Calculated properties

When the gas-phase dissociative ionization e⁻ + MoO2Et → MoO2⁺ + C2H5 + 2 e⁻ is calculated with PBE0-D3(BJ)//ωB97X-D3(BJ) (remark: not checked against measurements), the 0 K thermochemical threshold energy is 11.75 eV.
When a B-for-C substitution in 4H-carborundum (4H polytype, charge -1, C3v symmetry, atom: the defect's B, with 4 Si as neighbours) is calculated with PBEsol at r²SCAN's lattice, the highest single-atom vibrational wavenumber with all other atoms frozen is 802 cm⁻¹.
We ran DD-PBE0 on O_i in a-InGaZnO<sub>4</sub> (site of a peroxide dumbbell at defect charge 0, one O lying 1.91 Å from Ga and 2.13 Å from In, its partner 2.19 and 2.33 Å from two In atoms) (remark: a learned potential made the glass; not checked against measurements, and a related check on crystals missed; a single hole may be bound too weakly; one site in one model; includes a lasting rearrangement of the glass) and found that its (-/2-) level's depth below the conduction band minimum is 1.74 eV and its (-/2-) level relative to the valence band maximum is 1.77 eV.
When the etch step (*Ge)(*Si)(*SiH)SiH + F2(g) → (*Ge)(*Si)SiHF + *SiHF (F2 breaking the Si-Si dimer bond; Ge in place of one of the site's Si neighbours) on dimer-reconstructed Si(100)-(2×1) surface with each dimer atom capped by one H (periodic surface cell, 1.18 nm² in area) is calculated with RPBE//r²SCAN+rVV10 (remark: not checked against measurements), the energy of the product relative to the separated reactants is -6.95 eV and the minimum ΔE<sub>rxn</sub> over the sites sampled (separated reactants → product) is -6.99 eV.
We ran ωB97X-D3(BJ) on gaseous CuCp(NCMe)⁺ (doublet, cation of: (acetonitrile)(cyclopentadienyl)copper) and found that its zero-point vibrational energy is 3.488 eV.
We ran rev-vdW-DF2//r²SCAN+rVV10 on the reaction O-Hf(C5H5)(NMe2)2* + O3 → O-Hf(C5H5)(NMe2)(NMeCH2-OOOH)* (oxidant's insertion; following O-H* + HfCp(NMe2)3 → O-Hf(C5H5)(NMe2)2* + HNMe2; the grafted Hf is bonded to one O of the surface) on α-cristobalite SiO<sub>2</sub>(101) with 4.9 Q3 silanols (single Si-OH) per nm² (slab model with a 1.63 nm² lateral cell) (remark: not checked against measurements; a barrierless path may exist; a higher saddle may lie on the way; a lower path may exist; an electron probably moves on adsorption; one determinant describes ozone poorly; the surface has already gained unpaired spins) and found that its activation energy from the adsorbed state is 0.05 eV and its overall energy barrier (largest rise from any state to a later one) is 0.05 eV.
We ran rev-vdW-DF2 on r²SCAN+rVV10 geometries on one He atom in Si<sub>40</sub>O<sub>40</sub>N<sub>18</sub>C<sub>10</sub>H<sub>14</sub> model of amorphous SiOCN with 11 at.% hydrogen (in the ring of 7 Si, 2 N and 5 O forming one cell's limiting constriction, whose centre lies 1.76 Å from the nearest atom of the undistorted network, shortest contact 2.18 Å for He···O) (remark: not checked against measurements; the glass is a bond-switching model) and found that its permeation activation energy E<sub>P</sub> (maximum along the most favorable pathway through the glass, measured from the free gas) is 0.68 eV and its diffusion barrier (highest point on the lowest-barrier path through the glass, relative to the lowest-energy site) is 0.74 eV.
We ran RPBE//r²SCAN+rVV10 on the reaction C4H10N* + H2 → BuNH2 + H* at a full inhibitor layer of butylamine (bound by BuNH2 → C4H10N* + ½ H2; 6.1 per nm²) on Cu (111), bare (1.48 nm² of surface per supercell) (remark: r2SCAN+rVV10 missed its lab check on layers' densities and losses; a higher saddle may lie on the way; an unconfirmed saddle; the saddle may be that of another motion) and found that its TS energy relative to separated reactants is 1.12 eV and its greatest barrier out of a local minimum on the reaction path is 0.18 eV.
We ran binary-encounter-Bethe (BEB) theory on Hartree-Fock orbitals with an ωB97M-V threshold on gaseous C2F3 (name: trifluorovinyl radical) (remark: not checked against measurements) and found that its total ionisation cross section σ<sub>ion</sub> for 100 eV electrons is 5.73 Å², its total ionisation cross section σ<sub>ion</sub> for 200 eV electrons is 5.29 Å², its total ionisation cross section σ<sub>ion</sub> for 500 eV electrons is 3.51 Å² and its total ionisation cross section σ<sub>ion</sub> for 1000 eV electrons is 2.24 Å².
We ran ωB97M-V//r²SCAN+rVV10 on an inhibitor layer of 2,2,6,6-tetramethyl-3,5-heptanedione (enol) (bound by Hthd + OH* → C11H19O2* + H2O) on amorphous Al<sub>2</sub>O<sub>3</sub> with 7.2×10¹⁴ OH/cm² (1.11 nm² of surface per supercell) (remark: r2SCAN+rVV10 missed its lab check on layers' densities and losses; one patch of a glass that a learned potential made; the slab has a lower form) and found that its saturation coverage, until sites run out or further molecules gain over 1.0 eV less than the first is 1.8 molecules per nm².
When orthorhombic dimagnesium plumbide [Pnma, #62] (r²SCAN meta-GGA geometry, axes labelled c, a, b from longest to shortest) is calculated with r2SCAN meta-GGA, the a-axis ρ₀λ figure of merit in the constant-mean-free-path approximation is 28.3 ×10⁻¹⁶ Ω m², the product of bulk resistivity and electron mean free path for current along b, with constant mean free path is 25.0 ×10⁻¹⁶ Ω m², the resistivity–mean free path product for transport along c, constant-λ approximation is 36.5 ×10⁻¹⁶ Ω m² and the ρ·λ (constant-MFP model, with ρ taken as 3/Tr σ) is 29.2 ×10⁻¹⁶ Ω m².
When Lu-doped wurtzite AlN with Lu on 33.3% of cation sites (zero pressure, one Al<sub>32</sub>Lu<sub>16</sub>N<sub>48</sub> SQS) is calculated with r2SCAN meta-GGA (remark: the same calculation in r2SCAN+rVV10 missed its lab check), the ε<sub>∞</sub> perpendicular to c is 4.99 and the ε<sub>∞</sub>,∥ is 5.16.
We ran rev-vdW-DF2//r²SCAN+rVV10 on the reaction aniline → NHPh* + H* (by N-H scission, with further changes of bonds) on bare C54 TiSi<sub>2</sub>(001) surface (1.57 nm² of surface per supercell) (remark: r2SCAN+rVV10 missed its lab check on barriers; includes a rearrangement of the surface; other bonds change too; the slab has a lower form) and found that its activation barrier from the adsorbed state is 0.96 eV.
When diffusion of the Al self-interstitial along the coincidence interface of Al3Sc(111) with Ta-terminated WC-type TaN(0001) (surface cell ratio 1:4, misorientation 0°, ε1 = -1.6% and ε2 = -1.6% in TaN) is calculated with RPBE (remark: the same calculation in r2SCAN missed its lab check; an idealized interface), the migration energy along [10-1] is 0.30 eV, the migration energy along [-12-1] is 0.30 eV, the lowest-direction migration energy relative to bulk is 0.25 eV and the migration barrier in the easiest direction minus the bulk's, plus the segregation energy is -0.70 eV.
When the reaction Ru(Me-amd)2(CO)2* + H* → Ru(Me-amd)(CO)2* + HMe-amd* on Ru(0001) precovered with 5.0 H per nm² (1.59 nm² cell, HMe-amd: N,N'-dimethylacetamidine, Me-amd: N,N'-dimethylacetamidinate) is calculated with optB88-vdW//rev-vdW-DF2 (remark: the same calculation in rev-vdW-DF2 missed its lab check on clean surfaces' barriers; the saddle has no imaginary mode on a rigid slab; the search may have missed a lower arrangement of the layer; the clean surface's value is doubtful; the barrier may be too low, as DFT didn't follow the whole path; DFT didn't follow the whole path; the clean surface's cell may differ in width), the coverage-induced shift of the transition-state energy from its clean-surface value, both relative to the gas phase is -0.09 eV.
When the second transition state for Si–O bond cleavage in Si(OSiH<sub>3</sub>)F<sub>2</sub>-OSiH<sub>3</sub> (SiO<sub>2</sub> cluster model) by NH<sub>3</sub> in aqueous solution (3 further explicit waters, etchant at 1 mol/L, associative path; at this point: Si-O forms) is calculated with B3LYP-D4/C-PCM, the Si-O bond distance (bond to the leaving group) is 1.682 angstrom, the absolute value of the imaginary frequency is 83 cm⁻¹, the bond-forming Si–O distance is 2.966 angstrom and the angle between the forming bond and the leaving-group bond is 79 °.
We ran r²SCAN on r²SCAN+rVV10 geometries on an O atom (bonded to C, and to Zn of the surface) of intact adsorbed acetic acid on hydroxylated wurtzite ZnO(0001), with 5.6 bridging OH per nm² (coverage 0.92 per nm²) (remark: the slab has an unscreened polarization field; at best metastable, as a reacted form is lower; a bond of the surface opens) and found that its net Bader charge of the oxygen atom in the ground state is -1.28 e, its final-state Bader charge of O, including the core-hole charge is -0.74 e and its number of electrons gained by the adsorbate on core-hole formation from Bader analysis, which overestimates the charge transfer is 0.32.
When a surface Ir atom (bonded to 9 Ir, and to C of the adsorbate; 0.1 Å above the adsorbate-free surface's top heavy atom; one of 3 alike) beside intact adsorbed Pt(MeCp)Me3 on bare Ir(111) (coverage 0.98 per nm²) is calculated with r²SCAN ΔSCF on r²SCAN+rVV10 geometries (remark: its lab check passed, but had no case like this), the Ir 4f7/2 binding energy (referenced to the Fermi level, calibrated to one measured line) is 60.49 eV, the iridium 4f7/2 core-electron binding energy shift (ΔCEBE) from the same level in the substrate is -0.32 eV, the initial-state term of ΔE<sub>B</sub>(Ir 4f7/2) relative to the substrate line is -0.43 eV and the final-state term of ΔE<sub>B</sub>(Ir 4f7/2) relative to the substrate peak is 0.11 eV.
When wurtzite GaN with Ca on 8.33% of the cation sites and Ti on 8.33% of the cation sites ((0001) film at -2% biaxial strain, one quasi-random Ga40Ca4Ti4N48 cell, single domain) is calculated with r2SCAN meta-GGA (remark: the same calculation in r2SCAN+rVV10 missed its lab check), the d<sub>33</sub>,eff of a clamped film along the film normal is 2.40 pm/V.
When a T-phase (P4mm) PbTiO<sub>3</sub> (001) layer between two grounded Pd (001) contacts (16 cation planes thick, ending in TiO2 below and PbO above, fcc Pd strained to fit the film, abrupt single-domain model, polarized away from the top interface) is calculated with r²SCAN+rVV10 (remark: not checked against measurements; carriers spilled into the film in r2SCAN+rVV10, so barriers and fields reflect a pinned band edge, not the interface), the internal electric field along the film normal (positive along the polarization) is -4.8 MV/cm.
When a Si dangling bond (backed by three C) with N in place of the Si near the interface of Al2O3 on 4H-SiC(0001) (in the 4H-SiC, 0.9 Å away from interface 1 with Al<sub>2</sub>O<sub>3</sub>, Si face (0001)) is calculated with HSE06 hybrid DFT (remark: one site in one model), the net spin moment of the cell at charge -1 is 1 Bohr magnetons, the shortest bond length of the N atom, to C, charge state -1 is 1.502 angstrom, the IAO charge of the N atom, charge state -1 is -0.30 e and the largest Hirshfeld atomic magnetic moment, on N, in charge state -1 is 0.54 Bohr magnetons.
We ran harmonic transition-state theory on optB88-vdW//rev-vdW-DF2 on the CH<sub>3</sub>N(CH<sub>2</sub>)CHCN(CH<sub>3</sub>)CH<sub>3</sub>* + O* → CH<sub>3</sub>N(CH)CHCN(CH<sub>3</sub>)CH<sub>3</sub>* + OH* step on the (0001) surface of Co (remark: the same calculation in rev-vdW-DF2 missed its lab check on barriers) and found that its log10 of the forward rate constant in site⁻¹ s⁻¹ at 200 °C and unit coverages is 0.3, its log10 of the forward rate constant in site⁻¹ s⁻¹ at 300 °C and unit coverages is 2.5, its log10 of the forward rate constant in site⁻¹ s⁻¹ at 400 °C and unit coverages is 4.0 and its base-10 logarithm of the per-site reverse rate constant in s⁻¹ at 300 °C and unit coverages is 4.4.
When an excess K atom in non-crystalline Si<sub>3</sub>N<sub>4</sub> (charge state +1, averaged over cells) is calculated with r2SCAN meta-GGA (remark: a learned potential made the glass; a saddle is unconfirmed), the Bader charge of K at the transition state of migration is 0.71 e, the total magnetic moment at the transition state of migration is 0 Bohr magnetons, the shortest interatomic distance to K at the migration transition state is 2.28 angstrom and the host strain energy at the saddle point of the hop is 3.02 eV.
When an O atom (bonded to 2 In, 1 Ga and 1 Zn; 3.52 Å from the defect) at interstitial H (charge -1; as a hydroxyl; nearest metals In at 2.6 Å, In at 2.6 Å, Zn at 2.7 Å, In at 2.8 Å and In at 2.8 Å) in amorphous 4:1:1 indium-gallium-zinc oxide is calculated with r2SCAN meta-GGA (remark: not checked against measurements; a learned potential made the glass; metals trap two of the electrons, and in HSE06 such forms are almost never as stable as charge +1; without the cell's charged background, about 0.2 eV higher per unit of positive charge; with the core hole its sign may differ), the O 1s BE shift (initial state only) vs. mean O BE of the defect-free film is -0.01 eV and the initial-state ΔBE(O 1s) vs. the same atom without the defect is 0.00 eV.